Calculated properties

Calculations on an O atom (neighbours Ga at 1.83 Å (which has 4 O), Zn at 1.89 Å (4 O), Ga at 2.00 Å (4 O), In at 2.65 Å (6 O); 2.06 Å from the defect) at an O vacancy (charge +2; the missing O was bonded to 2 Ga and 1 Zn; nearest metals Ga at 1.9 Å, Zn at 1.9 Å, Ga at 2.0 Å, Zn at 3.2 Å and Zn at 3.3 Å) in amorphous InGaZnO4 (cooled at 3 K/ps) (1 eV broadening, energy scale calibrated to ZnO's measured peak) with LAK with a full core hole on r2SCAN geometries (remark: such values missed their lab check; a learned potential made the glass) yield an E_onset (O K-edge, σ = 0.25 Mb) of 532.42 eV, an O K-edge XAS intensity-weighted average energy (IWAE, 528–548 eV) of 538.55 eV and an O K-edge XAS peak position (only peak) of 534.4 eV.